Calculated properties

| compound | symmetry | case | method | volume [Å³/atom] |
|---|---|---|---|---|
| GeSc2Se2Te2 | I-4m2 | - | PBE | 26.9 |
| CuAlAsCl | R3m | (0001) plane strained biaxially by -2.4% | vdW-DF-cx | 21.3 |